DFT results

According to r2SCAN, tetragonal intermetallic Y₃Zn₂ (space group P4/mbm, tetragonal) has a mean Bader charge (Y) of 1.26 e and a mean Bader charge (Zn) of -1.88 e.

At the r2SCAN level, tetragonal intermetallic Pd₅Pt₄ (space group I4/mmm, tetragonal) shows a mean Bader charge (Pd) of 0.07 e and a mean Bader charge (Pt) of -0.09 e.

According to r2SCAN, monoclinic iridium tin germanide Ir₃Sn₂Ge₂ (space group C2/m, monoclinic) has a mean Bader charge (Ir) of -0.87 e, a mean Bader charge (Sn) of 0.87 e and a mean Bader charge (Ge) of 0.44 e.

According to r2SCAN, tetragonal intermetallic LaMg₈ (space group I4/mmm, tetragonal) has a mean Bader charge (La) of 0.46 e and a mean Bader charge (Mg) of -0.06 e.

According to r2SCAN, Cs3(NH3)4F3 (space group I-43d) has a mean Bader charge (Cs) of 0.89 e, a mean Bader charge (N) of -1.27 e, a mean Bader charge (H) of 0.41 e and a mean Bader charge (F) of -0.86 e.

According to r²SCAN+rVV10, RbAuPaSe3 (space group Cmcm) has a mean Bader charge (Rb) of 0.81 e, a mean Bader charge (Au) of -0.19 e, a mean Bader charge (Pa) of 2.08 e and a mean Bader charge (Se) of -0.90 e.

According to r²SCAN+rVV10, C28H24N2O4S2 (space group P-1) has a mean Bader charge (C) of -0.01 e, a mean Bader charge (H) of 0.09 e, a mean Bader charge (O) of -1.39 e, a mean Bader charge (N) of -1.40 e and a mean Bader charge (S) of 3.14 e.

According to r²SCAN+rVV10, triclinic C₇H₉N₂O₄P (space group P1̄, triclinic) has a mean Bader charge (C) of 0.20 e, a mean Bader charge (H) of 0.37 e, a mean Bader charge (P) of 3.87 e, a mean Bader charge (O) of -1.51 e and a mean Bader charge (N) of -1.27 e.

At the r2SCAN level, orthorhombic YPTe (space group Pnma, orthorhombic) shows a mean Bader charge (Y) of 1.80 e, a mean Bader charge (P) of -0.69 e and a mean Bader charge (Te) of -1.11 e.

At the r2SCAN level, orthorhombic intermetallic In₇Sn₅ (space group Pmm2, orthorhombic) shows a mean Bader charge (In) of 0.05 e and a mean Bader charge (Sn) of -0.07 e.

According to r²SCAN+rVV10, monoclinic cesium rubidium zirconium chloride CsRb₂ZrCl₈ (space group P2/m, monoclinic) has a mean Bader charge (Cs) of 0.90 e, a mean Bader charge (Rb) of 0.86 e, a mean Bader charge (Zr) of 2.45 e and a mean Bader charge (Cl) of -0.63 e.

At the r²SCAN+rVV10 level, triclinic CuHTe (space group P1̄, triclinic) shows a mean Bader charge (Cu) of 0.17 e, a mean Bader charge (H) of -0.02 e and a mean Bader charge (Te) of -0.15 e.

At the r²SCAN+rVV10 level, rhombohedral sodium gold iodide NaAuI₂ (space group R3̄m, rhombohedral) shows a mean Bader charge (Na) of 0.86 e, a mean Bader charge (Au) of 0.03 e and a mean Bader charge (I) of -0.45 e.

At the r2SCAN level, orthorhombic intermetallic Fe₂CoAl (space group Immm, orthorhombic) shows a mean Bader charge (Fe) of -0.22 e, a mean Bader charge (Co) of -1.17 e and a mean Bader charge (Al) of 1.61 e.

According to r²SCAN+rVV10, triclinic C₁₅H₁₇N₃OS (space group P1̄, triclinic) has a mean Bader charge (C) of 0.21 e, a mean Bader charge (H) of 0.04 e, a mean Bader charge (O) of -1.16 e, a mean Bader charge (N) of -0.96 e and a mean Bader charge (S) of 0.27 e.

According to r2SCAN, orthorhombic intermetallic Pt₅Ga₂ (space group Pnma, orthorhombic) has a mean Bader charge (Pt) of -0.39 e and a mean Bader charge (Ga) of 0.98 e.